derived from G0W0 from r2SCAN gives AgAlSe2 (space group P-4m2) (start: r²SCAN) a distance of the one-shot GW band gap from 1.7 eV of 0.48 eV.

derived from G0W0 from r2SCAN predicts that SrNa4Sb2 (space group R-3m) (start: r²SCAN) has a distance of the one-shot GW band gap from 1.7 eV of 0.06 eV.